Computed values

ωB97M-V//PBE0-D3(BJ) gives the gas-phase reaction Cd(NEtMe)2 → Cd(NHMe)(NEtMe) + C2H4 (remark: not checked against measurements; a lower saddle may have been missed) an activation enthalpy at 298 K (one step) of 253.1 kJ/mol, a Gibbs energy of activation at 298 K and 1 bar (one step) of 253 kJ/mol, a Gibbs energy of activation at 500 K and 1 bar (one step) of 253 kJ/mol and a Gibbs energy of activation at 700 K and 1 bar (one step) of 253 kJ/mol. ωB97M-V//ωB97X-D3(BJ) gives the gas-phase oxidative addition Ir(acac)(cod) + HI → IrH(acac)(cod)I (acac: acetylacetonate, cod: 1,5-cyclooctadiene) (remark: this method missed its lab check on activation energies) an activation enthalpy at 298 K (from separated reactants, singlet path) of -11.2 kJ/mol. r2SCAN-D4//ωB97X-D3(BJ) gives the RhCl2 + HCl abstraction channel of the gas-phase H + RhCl3 reaction (remark: the same calculation in ωB97M-V missed its lab check on activation energies; the saddle lies below the separated products; a ground state's spin is unsure) an activation enthalpy at 298 K (from separated reactants, doublet path) of -218.2 kJ/mol. r2SCAN-D4//ωB97X-D3(BJ) predicts that the silyl-transfer reaction MoO2Br2 + SiH4 → MoO2(SiH3)Br + HBr in the gas phase (remark: not checked against measurements) has an activation enthalpy at 298 K (from separated reactants, singlet path) of 154.3 kJ/mol. r2SCAN-D4//PBE0-D3(BJ) gives the gas-phase reaction W(NEt2)6 + NH3 → W(NH2)(NEt2)5 + HNEt2 (remark: not checked against measurements; the barrier from the reactants' complex may be much higher) an activation enthalpy at 298 K (one step, from separated reactants) of 272.7 kJ/mol. ωB97M-V//PBE0-D3(BJ) gives the gas-phase reaction Mo(MeCp)(CO)2(NO) + NH3 → Mo(NH2)(CO)2(NO) + MeCpH (remark: not checked against measurements; the saddle lies below the separated products; the barrier from the reactants' complex may be much higher) an activation enthalpy at 298 K (one step, from separated reactants) of 165.6 kJ/mol, a Gibbs energy of activation at 298 K and 1 bar (one step, from separated reactants) of 210 kJ/mol, a Gibbs energy of activation at 500 K and 1 bar (one step, from separated reactants) of 242 kJ/mol and a Gibbs energy of activation at 700 K and 1 bar (one step, from separated reactants) of 273 kJ/mol. PBE0-D3(BJ)//ωB97X-D3(BJ) gives the homogeneous gas reaction in which Pt(CH2CHCH2)2 and Zn(C2H5)2 swap ligands to yield Pt(CH2CHCH2)(C2H5) and Zn(CH2CHCH2)(C2H5) (remark: not checked against measurements; the saddle lies below the separated products) an activation enthalpy at 298 K (from separated reactants, singlet path) of 32.0 kJ/mol. ωB97M-V//PBE0-D3(BJ) gives the gas-phase reaction GaCl2(NHMe) → GaHCl2 + HN=CH2 (remark: not checked against measurements) an activation enthalpy at 298 K (one step) of 184.0 kJ/mol, a Gibbs energy of activation at 298 K and 1 bar (one step) of 188 kJ/mol, a Gibbs energy of activation at 500 K and 1 bar (one step) of 190 kJ/mol and a Gibbs energy of activation at 700 K and 1 bar (one step) of 193 kJ/mol. r2SCAN-D4//PBE0-D3(BJ) gives the gas-phase reaction Sr(iPr-amd)2 + H2O → Sr(OH)(iPr-amd) + HiPr-amd (iPr-amd: N,N'-diisopropylacetamidinato) (remark: not checked against measurements; the saddle lies below the separated products; the reactants first form a complex; the barrier from the reactants' complex may be much higher) an activation enthalpy at 298 K (one step, from separated reactants) of -85.8 kJ/mol. ωB97M(2)//PBE0-D3(BJ) gives the gas-phase reaction PF3 + NH3 → PF2(NH2) + HF (remark: not checked against measurements; the barrier from the reactants' complex may be much higher) an activation enthalpy at 298 K (one step, from separated reactants) of 113.7 kJ/mol. CCSD(T)//PBE0-D3(BJ) predicts that the gas-phase reaction Ru(EtCp)(dmpd) + NH3 → Ru(EtCp)(NH2) + Hdmpd (dmpd: 2,4-dimethylpentadienyl) (remark: not checked against measurements; the saddle lies below the separated products; the barrier from the reactants' complex may be much higher) has an activation enthalpy at 298 K (one step, from separated reactants) of 106.5 kJ/mol. PW6B95-D3(BJ)//ωB97X-D3(BJ) gives the gas-phase oxidative addition W(CO)5 + H2O → WH(OH)(CO)5 (remark: the same calculation in ωB97M-V missed its lab check on activation energies) an activation enthalpy at 298 K (from separated reactants, singlet path) of 87.7 kJ/mol.